{"formula": "gaseous silicon dichloride (SiCl2)", "case": "Cl atom (bonded to Si; one of 2 alike), isolated molecule", "xc": "RPBE ΔSCF on r2SCAN+rVV10 geometries", "Cl 2p3/2 binding energy (referenced to the vacuum level, calibrated to one measured line) [eV]": 206.06, "Cl 2p3/2 binding energy minus that of Cl bonded to H in gaseous HCl [eV]": -1.33}